First-principles data

harmonic transition-state theory on RPBE//rev-vdW-DF2 predicts that the reaction MoH2Cp2* → MoHCp2* + H* on Mo(110) precovered with 6.8 O per nm² (1.75 nm² cell) (remark: may be too fast, as any rise to the separated fragments isn't counted) has a log10(reaction probability per collision from the gas) at 300 °C, site blocking by the layer ignored of 0.0.

harmonic transition-state theory on optB88-vdW//rev-vdW-DF2 predicts that the reaction Ru(cymene)(chd)* → Ru(cyclo[CH2CHCHCHCHCH])(cymene)* + H* on Ru(10-15) precovered with 5.9 NH per nm² (1.69 nm² cell, chd: 1,3-cyclohexadiene, cymene: p-cymene) (remark: the same calculation in rev-vdW-DF2 missed its lab check on clean surfaces' barriers; the layer rearranges into a higher form than its reference, and a lower one may exist; the search may have missed a lower arrangement of the layer; may be too fast, as any rise to the separated fragments isn't counted) has a log10(reaction probability per collision from the gas) at 300 °C, site blocking by the layer ignored of 0.0.